DFT results

adlayer of CH3CH(CH2)CH3 on the Al-terminated (110) facet of ZrAl3 in the D0₂₃ structure, lateral cell area: 1.47 nm²; optB88-vdW//rev-vdW-DF2 (remark: not checked against measurements); E_f per adsorbate at 4.8 nm⁻² (average, referenced to CH4(g) and H2(g)): 2.08 eV; E_f per adsorbate at 5.4 nm⁻² (average, referenced to CH4(g) and H2(g)): 2.35 eV
adsorbed N(CH3)2 on Al/Cu-terminated θ-CuAl2(101), lateral cell area: 1.41 nm²; rev-vdW-DF2 (remark: not checked against measurements; the surface itself rearranges; may be far too high, as forms that rebuild the surface were set aside); mean formation energy per adsorbate at 6.4 per nm², referenced to CH4(g), NH3(g) and H2(g): 1.78 eV
an adlayer of atomic N on Al/Ru-terminated RuAl(110), 1.01 nm² cell; RPBE//rev-vdW-DF2 (remark: not checked against measurements); average formation energy per adsorbate at a coverage of 1.0 nm⁻², relative to gas-phase N2: -0.46 eV; average formation energy per adsorbate at a coverage of 3.9 nm⁻², relative to gas-phase N2: -0.38 eV; average formation energy per adsorbate at a coverage of 5.9 nm⁻², relative to gas-phase N2: -0.12 eV; average formation energy per adsorbate at a coverage of 7.9 nm⁻², relative to gas-phase N2: 0.03 eV
an adlayer of atomic Ni on Al-terminated Ni2Al3(10-11), 1.21 nm² cell; r2SCAN+rVV10//rev-vdW-DF2 (remark: not checked against measurements; may include the slab's own magnetism); ΔEf per adsorbate at 0.8 nm^-2 vs. Ni(s), mean: 0.14 eV; ΔEf per adsorbate at 10.8 nm^-2 vs. Ni(s), mean: -0.02 eV; ΔEf per adsorbate at 12.4 nm^-2 vs. Ni(s), mean: -0.02 eV; ΔEf per adsorbate at 20.7 nm^-2 vs. Ni(s), mean: 0.08 eV
adlayer of IrCp on Ir(100), lateral cell area: 1.86 nm²; optB88-vdW//rev-vdW-DF2 (remark: not checked against measurements); integral formation energy per adsorbate at 0.5 nm⁻², Ir(s)/CH4(g)/H2(g) references: 3.84 eV; integral formation energy per adsorbate at 1.1 nm⁻², Ir(s)/CH4(g)/H2(g) references: 3.90 eV; integral formation energy per adsorbate at 1.6 nm⁻², Ir(s)/CH4(g)/H2(g) references: 3.95 eV; integral formation energy per adsorbate at 2.1 nm⁻², Ir(s)/CH4(g)/H2(g) references: 3.97 eV; integral formation energy per adsorbate at 2.7 nm⁻², Ir(s)/CH4(g)/H2(g) references: 4.02 eV; integral formation energy per adsorbate at 3.2 nm⁻², Ir(s)/CH4(g)/H2(g) references: 4.28 eV
an adlayer of OH on Rh(100), 1.16 nm² cell; rev-vdW-DF2; E_f per adsorbate at 0.9 nm⁻² (average, referenced to H2O(g) and H2(g)): -0.31 eV; E_f per adsorbate at 3.4 nm⁻² (average, referenced to H2O(g) and H2(g)): -0.55 eV; E_f per adsorbate at 6.9 nm⁻² (average, referenced to H2O(g) and H2(g)): -0.54 eV; E_f per adsorbate at 10.3 nm⁻² (average, referenced to H2O(g) and H2(g)): -0.32 eV; E_f per adsorbate at 12.0 nm⁻² (average, referenced to H2O(g) and H2(g)): -0.24 eV; E_f per adsorbate at 13.8 nm⁻² (average, referenced to H2O(g) and H2(g)): -0.17 eV
an adlayer of atomic H on Al/Cu-terminated η2-CuAl(001) (axes b < c < a), 1.23 nm² cell; optB88-vdW//rev-vdW-DF2 (remark: not checked against measurements); average formation energy per adsorbate at a coverage of 0.8 nm⁻², relative to gas-phase H2: -0.26 eV; average formation energy per adsorbate at a coverage of 4.1 nm⁻², relative to gas-phase H2: -0.09 eV; average formation energy per adsorbate at a coverage of 6.5 nm⁻², relative to gas-phase H2: -0.05 eV; average formation energy per adsorbate at a coverage of 8.1 nm⁻², relative to gas-phase H2: -0.03 eV
adlayer of NiCp on Al-terminated NiAl(100), lateral cell area: 1.49 nm²; r2SCAN+rVV10//rev-vdW-DF2 (remark: not checked against measurements); integral formation energy per adsorbate at 4.7 nm⁻², Ni(s)/CH4(g)/H2(g) references: 5.36 eV